Relaxed structures from a DFT study of Be on Al's site at the threading edge (a-type) dislocation in AlN (P63mc)

They can include metastable forms and reference structures, such as a clean host or a free molecule. Learned potentials proposed many of the starting structures, and made any amorphous part.

The defect in the dipole's cell (Al339BeN340, charge -1), relaxed in r2SCAN:
680
Lattice="26.4386 0 -0.0002 1.6211 26.9622 -0.0001 0 0 9.9566" pbc="T T T"
Al 23.229 19.146 0
Al 18.149 19.316 0.005
Be 20.759 18.553 0.152
N 8.97 9.06 1.826
N 22.16 16.214 1.84
N 20.842 19.039 1.752
N 18.939 0.196 1.895
N 22.207 0.185 1.893
N 15.647 0.322 1.898
N 25.509 0.285 1.893
N 2.392 0.44 1.894
N 12.32 0.521 1.899
N 5.716 0.598 1.898
N 9.015 0.646 1.9
N 20.581 2.829 1.893
N 17.339 2.891 1.896
N 23.824 2.853 1.893
N 0.661 2.958 1.895
N 14.053 3.041 1.9
N 3.978 3.12 1.898
N 7.342 3.31 1.902
N 10.7 3.265 1.902
N 19.014 5.513 1.894
N 22.197 5.489 1.892
N 25.39 5.543 1.894
N 15.813 5.618 1.899
N 2.179 5.674 1.899
N 12.544 5.82 1.907
N 5.476 5.891 1.908
N 8.973 6.247 1.932
N 20.657 8.183 1.886
N 23.724 8.198 1.886
N 17.608 8.267 1.887
N 26.774 8.307 1.885
N 14.616 8.441 1.885
N 3.326 8.501 1.882
N 11.736 8.713 1.863
N 6.19 8.786 1.858
N 19.196 10.934 1.88
N 22.182 10.883 1.878
N 25.164 10.969 1.878
N 16.253 11.114 1.883
N 1.665 11.169 1.88
N 4.57 11.409 1.874
N 13.352 11.354 1.878
N 7.473 11.635 1.861
N 10.466 11.613 1.863
N 20.697 13.586 1.871
N 23.647 13.615 1.868
N 17.782 13.781 1.88
N 26.555 13.839 1.876
N 14.879 14.022 1.881
N 3.032 14.066 1.877
N 11.958 14.235 1.876
N 5.967 14.258 1.873
N 8.966 14.315 1.873
N 19.295 16.415 1.875
N 25.013 16.495 1.869
N 1.485 16.73 1.876
N 16.413 16.694 1.882
N 4.441 16.904 1.877
N 13.473 16.886 1.882
N 7.45 16.993 1.878
N 10.476 16.987 1.88
N 23.405 19.159 1.871
N 18.049 19.352 1.885
N 26.267 19.378 1.864
N 2.819 19.535 1.875
N 15.092 19.527 1.884
N 5.881 19.639 1.881
N 12.051 19.638 1.884
N 8.97 19.677 1.883
N 20.442 21.805 1.892
N 24.023 21.875 1.886
N 17.053 22.065 1.894
N 27.353 22.071 1.886
N 4.17 22.222 1.887
N 13.794 22.233 1.893
N 7.385 22.308 1.889
N 10.585 22.314 1.891
N 22.198 24.465 1.892
N 18.876 24.557 1.898
N 25.536 24.574 1.892
N 2.427 24.738 1.89
N 15.538 24.769 1.896
N 5.726 24.885 1.892
N 12.25 24.918 1.896
N 8.993 24.957 1.894
Al 22.082 20.604 2.34
Al 22.14 17.953 2.434
Al 18.65 21.073 2.443
Al 25.735 21.123 2.43
Al 20.528 23.615 2.446
Al 23.887 23.643 2.445
Al 18.95 1.999 2.473
Al 22.204 1.985 2.472
Al 15.673 2.125 2.474
Al 25.479 2.078 2.473
Al 2.348 2.231 2.475
Al 12.349 2.328 2.476
Al 5.686 2.403 2.475
Al 9.015 2.462 2.476
Al 20.599 4.625 2.477
Al 23.803 4.648 2.477
Al 0.592 4.749 2.478
Al 17.393 4.688 2.479
Al 14.146 4.836 2.482
Al 3.867 4.909 2.481
Al 7.244 5.11 2.495
Al 10.82 5.051 2.509
Al 19.105 7.308 2.483
Al 22.193 7.283 2.481
Al 25.283 7.339 2.482
Al 16.047 7.413 2.486
Al 1.906 7.466 2.484
Al 13.053 7.594 2.488
Al 4.892 7.655 2.486
Al 10.206 7.901 2.491
Al 7.695 7.955 2.497
Al 20.675 9.974 2.482
Al 23.696 9.989 2.482
Al 17.674 10.062 2.484
Al 26.692 10.104 2.482
Al 14.724 10.244 2.482
Al 3.199 10.301 2.48
Al 11.823 10.499 2.477
Al 6.096 10.557 2.477
Al 8.963 10.761 2.476
Al 19.193 12.718 2.482
Al 22.179 12.663 2.479
Al 25.157 12.756 2.478
Al 16.263 12.914 2.482
Al 1.64 12.97 2.477
Al 13.357 13.15 2.479
Al 4.555 13.197 2.478
Al 7.479 13.387 2.48
Al 10.444 13.368 2.481
Al 20.683 15.352 2.48
Al 23.651 15.383 2.475
Al 17.783 15.575 2.485
Al 26.534 15.638 2.472
Al 14.889 15.823 2.48
Al 3.011 15.862 2.475
Al 5.966 16.034 2.478
Al 11.951 16.013 2.481
Al 8.962 16.088 2.48
Al 19.387 18.216 2.452
Al 24.897 18.293 2.453
Al 1.365 18.527 2.467
Al 16.523 18.494 2.479
Al 4.374 18.691 2.472
Al 13.545 18.674 2.478
Al 7.433 18.775 2.475
Al 10.502 18.77 2.477
Al 2.583 21.31 2.459
Al 15.373 21.3 2.465
Al 5.798 21.423 2.469
Al 12.166 21.422 2.472
Al 8.984 21.462 2.472
Al 17.162 23.85 2.465
Al 27.236 23.851 2.458
Al 4.105 24.007 2.467
Al 13.863 24.022 2.47
Al 7.371 24.098 2.471
Al 10.612 24.105 2.472
Al 22.192 26.279 2.463
Al 18.898 26.368 2.467
Al 25.495 26.366 2.466
Al 2.381 26.526 2.469
Al 15.572 26.568 2.471
Al 5.702 26.679 2.471
Al 12.268 26.72 2.472
Al 8.994 26.758 2.472
N 10.24 7.819 4.348
N 7.667 7.857 4.347
N 8.961 10.73 4.334
N 22.15 17.896 4.299
N 19.383 18.186 4.335
N 24.922 18.241 4.339
N 18.948 2.024 4.384
N 22.206 2.01 4.383
N 25.481 2.104 4.383
N 15.667 2.153 4.387
N 2.35 2.261 4.385
N 5.69 2.431 4.391
N 12.339 2.357 4.392
N 9.013 2.487 4.392
N 20.601 4.639 4.381
N 17.395 4.703 4.384
N 23.803 4.664 4.381
N 0.588 4.767 4.382
N 3.862 4.93 4.388
N 14.147 4.856 4.389
N 7.249 5.136 4.396
N 10.79 5.092 4.395
N 19.109 7.306 4.375
N 22.193 7.284 4.375
N 25.279 7.337 4.374
N 16.06 7.404 4.374
N 1.89 7.456 4.372
N 4.858 7.627 4.366
N 13.082 7.569 4.369
N 17.667 10.046 4.372
N 20.673 9.963 4.37
N 23.698 9.978 4.37
N 26.699 10.086 4.369
N 14.718 10.222 4.372
N 3.204 10.278 4.369
N 6.099 10.526 4.357
N 11.817 10.47 4.362
N 22.179 12.645 4.363
N 19.18 12.698 4.366
N 25.171 12.732 4.364
N 1.657 12.944 4.367
N 16.249 12.892 4.372
N 13.341 13.126 4.369
N 4.569 13.173 4.365
N 10.435 13.347 4.358
N 7.485 13.366 4.356
N 20.673 15.325 4.356
N 23.665 15.35 4.353
N 17.773 15.555 4.371
N 26.553 15.606 4.361
N 3.025 15.84 4.367
N 14.877 15.8 4.371
N 5.974 16.02 4.365
N 11.942 15.997 4.368
N 8.962 16.076 4.366
N 1.372 18.508 4.364
N 16.525 18.474 4.374
N 4.378 18.684 4.37
N 13.545 18.664 4.375
N 7.435 18.773 4.372
N 10.502 18.767 4.374
N 22.126 20.704 4.398
N 18.657 21.09 4.393
N 25.741 21.122 4.377
N 2.581 21.321 4.378
N 15.375 21.31 4.386
N 5.798 21.435 4.378
N 12.168 21.432 4.382
N 8.985 21.473 4.379
N 20.516 23.658 4.378
N 23.877 23.687 4.374
N 17.155 23.881 4.384
N 27.239 23.881 4.376
N 4.109 24.033 4.38
N 13.859 24.045 4.384
N 7.374 24.12 4.381
N 10.611 24.125 4.383
N 22.19 26.311 4.383
N 18.889 26.402 4.385
N 25.496 26.396 4.381
N 2.385 26.559 4.382
N 15.563 26.6 4.387
N 5.706 26.709 4.385
N 12.263 26.746 4.387
N 8.995 26.783 4.386
Al 12.554 5.827 4.944
Al 5.458 5.898 4.94
Al 8.964 6.303 4.867
Al 8.967 9.001 4.946
Al 18.936 0.216 4.958
Al 22.207 0.204 4.958
Al 15.643 0.346 4.96
Al 25.506 0.307 4.958
Al 2.391 0.466 4.96
Al 12.318 0.544 4.96
Al 5.716 0.62 4.96
Al 9.015 0.664 4.96
Al 20.582 2.845 4.962
Al 17.339 2.909 4.962
Al 23.824 2.872 4.961
Al 0.658 2.98 4.96
Al 3.975 3.144 4.959
Al 14.052 3.063 4.96
Al 7.341 3.332 4.954
Al 10.699 3.293 4.954
Al 19.019 5.522 4.963
Al 22.197 5.499 4.963
Al 15.823 5.626 4.96
Al 25.385 5.554 4.962
Al 2.166 5.684 4.957
Al 20.658 8.183 4.968
Al 23.723 8.197 4.967
Al 17.612 8.262 4.969
Al 26.77 8.302 4.967
Al 14.623 8.427 4.969
Al 3.318 8.485 4.967
Al 6.194 8.747 4.959
Al 11.734 8.68 4.96
Al 19.191 10.927 4.972
Al 22.182 10.877 4.971
Al 25.17 10.958 4.969
Al 16.246 11.1 4.97
Al 1.673 11.151 4.967
Al 13.341 11.333 4.968
Al 4.58 11.386 4.966
Al 7.481 11.607 4.965
Al 10.453 11.584 4.965
Al 20.692 13.579 4.972
Al 23.653 13.601 4.97
Al 17.774 13.771 4.971
Al 26.567 13.82 4.965
Al 3.043 14.047 4.966
Al 14.867 14.003 4.97
Al 5.978 14.24 4.967
Al 11.946 14.215 4.969
Al 8.965 14.301 4.967
Al 22.161 16.211 4.971
Al 19.303 16.421 4.969
Al 25.02 16.467 4.963
Al 1.487 16.712 4.964
Al 16.412 16.677 4.974
Al 4.445 16.892 4.968
Al 13.471 16.871 4.972
Al 7.452 16.985 4.968
Al 10.475 16.978 4.97
Al 20.889 19.011 4.992
Al 23.386 19.046 4.97
Al 18.098 19.32 4.981
Al 26.236 19.351 4.967
Al 2.804 19.529 4.966
Al 15.115 19.516 4.975
Al 5.876 19.64 4.967
Al 12.061 19.636 4.971
Al 8.972 19.678 4.968
Al 20.433 21.851 4.988
Al 24.005 21.892 4.956
Al 17.065 22.079 4.967
Al 27.336 22.087 4.955
Al 4.161 22.237 4.961
Al 13.802 22.244 4.965
Al 7.384 22.322 4.964
Al 10.588 22.326 4.965
Al 22.19 24.486 4.954
Al 18.872 24.583 4.959
Al 25.527 24.587 4.954
Al 2.421 24.761 4.958
Al 15.539 24.79 4.962
Al 5.724 24.907 4.961
Al 12.251 24.936 4.962
Al 8.993 24.975 4.962
N 11.736 8.713 6.842
N 6.19 8.786 6.836
N 8.97 9.06 6.804
N 7.473 11.635 6.839
N 10.466 11.613 6.841
N 20.699 13.597 6.847
N 23.645 13.622 6.847
N 22.159 16.252 6.831
N 19.304 16.447 6.848
N 25.02 16.494 6.847
N 20.852 19.132 6.83
N 23.423 19.134 6.826
N 26.267 19.372 6.848
N 23.993 21.862 6.838
N 18.938 0.198 6.873
N 22.207 0.184 6.871
N 15.645 0.325 6.876
N 25.507 0.282 6.871
N 2.392 0.439 6.872
N 12.32 0.522 6.878
N 5.716 0.598 6.876
N 9.015 0.646 6.879
N 20.582 2.83 6.872
N 17.338 2.892 6.874
N 23.824 2.853 6.872
N 0.66 2.957 6.873
N 14.052 3.042 6.878
N 3.978 3.12 6.876
N 7.342 3.31 6.88
N 10.7 3.265 6.88
N 19.014 5.513 6.872
N 22.197 5.489 6.87
N 25.39 5.544 6.872
N 15.813 5.619 6.878
N 2.179 5.674 6.877
N 12.544 5.821 6.886
N 5.476 5.891 6.886
N 8.973 6.247 6.911
N 20.657 8.185 6.864
N 23.724 8.199 6.864
N 17.609 8.268 6.865
N 26.774 8.308 6.864
N 14.617 8.442 6.863
N 3.326 8.501 6.86
N 19.197 10.938 6.858
N 22.182 10.887 6.856
N 25.163 10.971 6.857
N 16.255 11.117 6.861
N 1.666 11.168 6.859
N 4.57 11.409 6.852
N 13.352 11.355 6.856
N 17.786 13.788 6.857
N 26.556 13.839 6.855
N 14.88 14.024 6.86
N 3.032 14.066 6.855
N 11.958 14.235 6.854
N 5.967 14.258 6.852
N 8.967 14.315 6.851
N 1.486 16.729 6.853
N 16.413 16.696 6.862
N 4.442 16.904 6.855
N 13.474 16.886 6.86
N 7.451 16.993 6.856
N 10.477 16.987 6.858
N 18.063 19.345 6.863
N 2.819 19.534 6.855
N 15.097 19.527 6.863
N 5.881 19.639 6.86
N 12.053 19.638 6.863
N 8.971 19.676 6.862
N 20.428 21.847 6.884
N 17.053 22.065 6.873
N 27.35 22.071 6.859
N 4.169 22.222 6.864
N 13.794 22.233 6.871
N 7.385 22.308 6.867
N 10.585 22.314 6.869
N 22.194 24.47 6.871
N 18.87 24.569 6.877
N 25.531 24.565 6.865
N 2.426 24.737 6.867
N 15.538 24.77 6.875
N 5.725 24.885 6.87
N 12.25 24.918 6.874
N 8.993 24.957 6.873
Al 22.24 20.688 7.382
Al 18.662 21.076 7.436
Al 25.745 21.118 7.42
Al 2.583 21.31 7.439
Al 15.374 21.301 7.447
Al 5.797 21.423 7.447
Al 20.519 23.633 7.45
Al 23.881 23.647 7.431
Al 17.162 23.851 7.446
Al 27.236 23.85 7.44
Al 4.105 24.007 7.445
Al 13.863 24.022 7.449
Al 7.371 24.098 7.449
Al 22.191 26.282 7.445
Al 18.895 26.374 7.449
Al 25.494 26.362 7.445
Al 2.381 26.525 7.448
Al 5.702 26.679 7.449
Al 18.95 2.001 7.451
Al 22.204 1.985 7.451
Al 15.673 2.127 7.453
Al 25.479 2.076 7.452
Al 2.348 2.231 7.453
Al 12.348 2.328 7.455
Al 5.686 2.403 7.453
Al 9.015 2.462 7.454
Al 20.6 4.625 7.456
Al 23.803 4.648 7.456
Al 0.592 4.749 7.457
Al 17.393 4.688 7.457
Al 14.146 4.836 7.46
Al 3.867 4.909 7.459
Al 7.244 5.11 7.473
Al 10.82 5.052 7.487
Al 19.105 7.309 7.461
Al 22.193 7.284 7.46
Al 25.283 7.339 7.46
Al 16.048 7.414 7.464
Al 1.905 7.466 7.463
Al 13.053 7.595 7.466
Al 4.892 7.655 7.464
Al 10.207 7.901 7.47
Al 7.695 7.955 7.475
Al 20.675 9.976 7.46
Al 23.695 9.991 7.46
Al 17.675 10.064 7.462
Al 26.692 10.105 7.46
Al 14.725 10.245 7.46
Al 3.199 10.301 7.458
Al 11.823 10.499 7.456
Al 6.096 10.557 7.456
Al 8.964 10.761 7.454
Al 19.195 12.724 7.46
Al 22.177 12.668 7.458
Al 25.154 12.759 7.458
Al 16.267 12.918 7.459
Al 1.64 12.969 7.456
Al 4.555 13.197 7.456
Al 13.358 13.15 7.458
Al 7.479 13.387 7.458
Al 10.445 13.368 7.459
Al 20.683 15.366 7.456
Al 23.647 15.394 7.453
Al 17.791 15.585 7.456
Al 26.536 15.637 7.455
Al 14.891 15.824 7.461
Al 3.011 15.861 7.454
Al 5.966 16.034 7.457
Al 11.952 16.013 7.46
Al 8.963 16.088 7.458
Al 22.122 17.991 7.473
Al 19.409 18.234 7.496
Al 24.902 18.284 7.461
Al 1.367 18.525 7.451
Al 16.531 18.496 7.466
Al 4.375 18.69 7.452
Al 13.548 18.674 7.458
Al 7.434 18.775 7.454
Al 10.503 18.77 7.456
Al 12.167 21.422 7.45
Al 8.984 21.462 7.451
Al 10.612 24.105 7.451
Al 15.571 26.569 7.45
Al 12.268 26.72 7.451
Al 8.994 26.758 7.45
N 4.858 7.628 9.344
N 13.081 7.569 9.347
N 10.24 7.819 9.326
N 7.666 7.857 9.326
N 17.666 10.043 9.349
N 20.673 9.962 9.348
N 23.699 9.978 9.347
N 26.697 10.089 9.348
N 14.716 10.22 9.35
N 3.203 10.28 9.347
N 6.099 10.527 9.335
N 11.817 10.47 9.34
N 8.961 10.73 9.312
N 22.18 12.643 9.341
N 19.178 12.692 9.344
N 25.167 12.737 9.342
N 1.652 12.949 9.346
N 16.243 12.884 9.348
N 13.34 13.126 9.347
N 4.567 13.175 9.343
N 10.434 13.347 9.336
N 7.484 13.366 9.335
N 20.667 15.309 9.329
N 23.654 15.362 9.326
N 17.755 15.531 9.341
N 26.535 15.621 9.343
N 3.017 15.843 9.345
N 5.971 16.02 9.344
N 11.942 15.998 9.347
N 8.96 16.077 9.344
N 22.044 17.934 9.326
N 24.834 18.279 9.339
N 1.346 18.511 9.345
N 4.369 18.684 9.349
N 25.76 21.143 9.35
N 18.948 2.023 9.363
N 22.206 2.01 9.361
N 25.483 2.107 9.36
N 15.668 2.151 9.366
N 2.351 2.262 9.363
N 5.69 2.431 9.369
N 12.34 2.356 9.37
N 9.013 2.487 9.371
N 20.601 4.639 9.359
N 17.395 4.702 9.362
N 23.803 4.664 9.359
N 0.589 4.768 9.361
N 3.862 4.93 9.366
N 14.147 4.855 9.368
N 7.25 5.136 9.374
N 10.79 5.092 9.374
N 19.109 7.306 9.353
N 22.194 7.284 9.353
N 25.279 7.337 9.352
N 16.059 7.402 9.352
N 1.89 7.457 9.35
N 14.875 15.802 9.351
N 19.381 18.124 9.363
N 16.539 18.48 9.356
N 13.549 18.666 9.354
N 7.433 18.773 9.351
N 10.503 18.767 9.352
N 22.4 20.889 9.36
N 18.663 21.087 9.369
N 2.584 21.323 9.355
N 15.377 21.312 9.365
N 5.798 21.435 9.356
N 12.168 21.432 9.36
N 8.985 21.472 9.357
N 20.526 23.638 9.374
N 23.899 23.713 9.35
N 17.158 23.878 9.363
N 27.244 23.886 9.355
N 4.11 24.033 9.358
N 13.859 24.045 9.363
N 7.374 24.12 9.36
N 10.611 24.125 9.361
N 22.189 26.311 9.363
N 18.892 26.395 9.367
N 25.502 26.402 9.359
N 2.387 26.561 9.36
N 15.564 26.598 9.366
N 5.707 26.709 9.363
N 12.263 26.745 9.366
N 8.995 26.783 9.364
Al 8.964 6.303 9.845
Al 18.937 0.213 9.937
Al 22.209 0.203 9.935
Al 15.646 0.342 9.938
Al 25.508 0.309 9.937
Al 2.392 0.467 9.938
Al 12.319 0.542 9.938
Al 5.717 0.62 9.938
Al 9.015 0.664 9.938
Al 20.582 2.844 9.94
Al 17.339 2.908 9.94
Al 23.824 2.871 9.939
Al 0.659 2.981 9.939
Al 3.975 3.144 9.937
Al 14.053 3.062 9.938
Al 7.341 3.332 9.932
Al 10.699 3.292 9.932
Al 19.019 5.521 9.942
Al 22.197 5.498 9.941
Al 15.823 5.625 9.938
Al 25.385 5.555 9.94
Al 2.166 5.685 9.935
Al 12.554 5.826 9.922
Al 5.458 5.899 9.918
Al 20.658 8.182 9.946
Al 23.723 8.197 9.946
Al 17.612 8.26 9.947
Al 26.769 8.303 9.945
Al 14.622 8.426 9.947
Al 3.317 8.486 9.945
Al 6.193 8.748 9.937
Al 11.734 8.68 9.938
Al 8.966 9.001 9.924
Al 19.19 10.923 9.95
Al 22.182 10.876 9.949
Al 25.168 10.962 9.947
Al 16.244 11.096 9.949
Al 1.671 11.154 9.945
Al 13.341 11.333 9.946
Al 4.579 11.387 9.944
Al 7.481 11.607 9.943
Al 10.453 11.585 9.944
Al 23.649 13.61 9.947
Al 17.768 13.758 9.949
Al 26.56 13.829 9.943
Al 3.04 14.049 9.945
Al 14.867 14.004 9.947
Al 5.976 14.241 9.946
Al 11.945 14.216 9.947
Al 8.964 14.301 9.945
Al 22.147 16.222 9.936
Al 19.28 16.376 9.949
Al 24.994 16.498 9.94
Al 1.476 16.717 9.944
Al 16.416 16.681 9.947
Al 4.44 16.892 9.946
Al 7.45 16.985 9.947
Al 10.475 16.978 9.948
Al 26.192 19.364 9.938
Al 2.79 19.529 9.943
Al 5.872 19.64 9.945
Al 12.063 19.636 9.949
Al 8.971 19.678 9.946
Al 20.497 21.771 9.932
Al 23.986 21.899 9.942
Al 17.077 22.071 9.938
Al 27.336 22.088 9.935
Al 4.162 22.236 9.939
Al 13.804 22.243 9.943
Al 7.384 22.321 9.942
Al 10.588 22.325 9.943
Al 22.201 24.479 9.93
Al 18.882 24.567 9.937
Al 25.53 24.592 9.934
Al 2.423 24.763 9.937
Al 15.542 24.786 9.939
Al 5.725 24.907 9.939
Al 12.252 24.935 9.94
Al 8.994 24.975 9.94
Al 20.691 13.572 9.951
Al 13.471 16.872 9.95
Al 15.125 19.517 9.951
